Simulation summary

## Σ9 (221) symmetric tilt grain boundary about the [1-10] axis in CsCl-type RuAl with Co in place of Al, boundary loaded with 3.75 solute atoms per nm²
DFT-PBEsol results
magnetic moment of the Co impurity: 1.22 Bohr magnetons